compound, symmetry, case, functional, result
BaCrS2, P4/nmm, +1.5% biaxial strain in the (001) plane, r2SCAN, magnetic moment per atom 1.00 μB per atom
ordered Sc0.25Al0.75N, R3m, biaxially strained by -2.25% in the (11-20) plane, HSE06, calculated minimum direct energy gap 4.428 eV; strain energy 14.79 meV per atom; mean biaxial stress (tension positive) -9.131 GPa
CoInPd4, Cmmm, -, r2SCAN, magnetic moment per atom 0.42 μB per atom
AlHS, P1, lattice fixed to that of GaSH, DD-PBE0, calculated minimum direct energy gap 4.046 eV